Calculated properties

When V_As+H near the interface of Al2O3 and As-terminated GaAs(001) (0.7 Å inside the GaAs from interface 1, where its top As-terminated (001) surface meets Al2O3) is calculated with HISS (remark: one site in one model; shallow levels aren't counted; a stable charge may be missing; its depth differs with its charge), the stable defect charge at EF − EV = 0, with EV that of GaAs is 0.00 e and the stable defect charge state at EF = EC of GaAs is -1 e.